DFT results

LDA on r²SCAN+rVV10 geometries predicts that free-standing wz-AlN(10-10) (bulk space group P6_3mc, thickness of 6 cation layers) (3×2 cell, bare, doped with 1 In for Al per 92 Å² cell, dopants in the middle layers) (remark: not checked against measurements) has a solution energy (taking up wurtzite InN and giving off wurtzite AlN) of 0.473 eV per In and a magnitude of the change on doping in the vacuum-level step of 0.04 eV. one-shot HSE06 on r²SCAN+rVV10 orbitals and geometries predicts that a freestanding (001)-oriented Hf<sub>0.5</sub>Zr<sub>0.5</sub>O<sub>2</sub> thin film 6 cation layers thick, cut from the ferroelectric orthorhombic Pca2_1 phase (polar axis c, Hf and Zr in alternate planes, 1×2 cell, with 2 × (OH⁻ added on the positive face and H⁺ added on the negative face), doped with 2 In for Hf and 1 O vacancy per 53 Å² cell, dopants in the outermost cation layer at the polarization's positive face) (remark: not checked against measurements; includes a lasting rearrangement of the host) has a solution energy (taking up bixbyite In2O3 and giving off monoclinic HfO2) of -0.007 eV per In. r²SCAN+rVV10 gives an unsupported (001) nanosheet comprising 6 cationic layers of m-ZrO<sub>2</sub> (P21/c) (2×1 cell, bare, doped with 2 In for Zr and 1 O vacancy per 54 Å² cell, dopants in the outermost cation layer) (remark: not checked against measurements) a solution energy (taking up bixbyite In2O3 and giving off monoclinic ZrO2) of 0.127 eV per In and a change on doping in the vacuum-level step (face near the dopants minus far face) of -0.55 eV. r²SCAN on r²SCAN+rVV10 geometries gives a freestanding (100)-oriented HfO<sub>2</sub> thin film 6 cation layers thick, cut from the ferroelectric orthorhombic Pca2_1 phase (polar axis c, 1×2 cell, bare, doped with 2 In for Hf and 1 O vacancy per 51 Å² cell, dopants in the outermost cation layer) (remark: not checked against measurements; the doped film is only metastable) a solution energy (taking up bixbyite In2O3 and giving off monoclinic HfO2) of 0.207 eV per In and a change on doping in the vacuum-level step (face near the dopants minus far face) of -0.15 eV.